OFR2 predicts that Hf4Pd (No. 139) has a cell volume per atom of 20.1 A^3/atom. SevenNet-0 (machine-learned potential) gives Ca2Rh (No. 139) (remark: doubtful: it relaxed to a cell whose proportions differ from the given one's by over 8%) an elastic constant C44 of 19.03 GPa, a ν_VRH of 0.290, an aggregate compressional wave velocity VP of 4.030 km s⁻¹, a polycrystalline shear wave velocity of 2.192 km s⁻¹ and a θD from the mean sound velocity of 246.8 K. DFT-r2SCAN gives rhombohedral BaTiO3 (R3m) (at 15 GPa) a Hill-averaged shear modulus GH of 145.0 GPa, an E_VRH of 363.2 GPa, an elastic constant C11 of 440.4 GPa, an elastic constant C12 of 148.3 GPa, an elastic constant C13 of 144.2 GPa and an elastic constant C33 of 443.3 GPa. In the lab, BaTiO3 (P4mm) at ambient pressure shows a Young's modulus of 110 GPa (ceramic, poled). In the lab, BaTiO3 (tetragonal, P4mm) at ambient pressure shows a shear modulus of 67 GPa (polycrystal, 293 K, isotropic average from single-crystal data). rev-vdW-DF2 predicts that CsKRb2Li4Te4 (No. 107) has a cell volume per atom of 32.1 A^3/atom. DFT-PBEsol gives VNbGe4 (No. 12) a calculated band-gap energy of 0.00 eV. DFT-r2SCAN gives Ba4ZnO5 (No. 79) a calculated direct gap Eg,dir of 2.922 eV. r2SCAN+SOC gives NbRh2 (No. 65) a cell volume per atom of 14.9 A^3/atom. RPA@r2SCAN predicts that fluorite-type strontium dichloride (No. 225) has an E_f of -2.85 eV atom⁻¹. When it is measured, the formation enthalpy is -828.85 kJ/mol, or -2.8635 eV/atom (alpha, single crystal, 298.15 K, solution calorimetry).